Formula & Symmetry & Case & Method & Remark & Calculated band gap [eV] & experiment \\
\hline
UAl$_2$ & Fd$\bar{3}$m & - & TM & - & 0.00 & band gap 0 eV (a metal, no gap) \\
Ba4Hf3O10 & I4/mmm & - & mTASK & - & 5.21 & - \\
BiCuHf$_2$N$_4$ & Cmcm & - & HISS & - & 1.06 & - \\
Ba$_4$Au$_2$BiP & Pmmm & - & PBE0-1/3 & - & 1.10 & - \\
ordered PtS$_{1.5}$Te$_{0.5}$ & Pm & - & HSE06+D3(BJ) & doubtful & 0.26 & - \\
InBiS$_2$ & R$\bar{3}$m & +2.4% biaxial strain parallel to (0001), zero out-of-plane strain & PBEsol & - & 0.00 & - \\
Cu3Si2GeP6 & C2 & - & LDA & - & 0.00 & - \\
BaMoS$_4$ & I4$_1$/a & - & PBEsol & - & 0.93 & - \\
Pb$_3$Be$_3$S$_2$Se$_4$ & Cm & under uniaxial strain of +1.5% in the [010] direction & LDA (VWN) & - & 1.03 & - \\
Fe$_7$InN$_2$ & Fm$\bar{3}$m & (001) in-plane biaxial strain of +0.75% & HSE06 & - & 0.00 & - \\
Cs$_2$SnBrI$_3$ & I4mm & - & HSE06 & - & 1.37 & - \\
Ir4Mn & C2/m & at 4 GPa & PBEsol+DMFT & - & 0.00 & - \\
Sc$_4$RuCo & I422 & under an applied pressure of 6 GPa & r²SCAN+SOC & - & 0.00 & - \\
HgGaAlSe$_3$Te & P1 & - & HSE06 & - & 2.01 & - \\
CaTlO$_6$I & P312 & keeping the BaTlO$_6$I lattice & HSEsol & - & 2.88 & - \\
Ni$_3$InSn$_3$ & Cm & - & HSE06 & - & 0.00 & - \\